Calculated properties

amorphous SiO2 surface carrying 4.1 × 10¹⁴ OH/cm², band of the Si-O stretch of OH bonded to Si (mixed with the motion of the slab's own bonds; Si-O stretch of O bonded to Mo and Si; the lower in wavenumber of 2 such; 5 modes per cell) at the reacting site after the step O-H* + O-MoCl4* → (O)2MoCl3* + HCl (earlier: MoCl5 binds at O-H and loses Cl as HCl), lateral cell size 1.5 nm²; DFT-PBEsol (remark: such values missed their lab check in r2SCAN+rVV10; one small patch, and a learned potential made the glass; another conformer than in r2SCAN+rVV10; the product may have lower forms); intensity-weighted mean harmonic frequency: 960 1/cm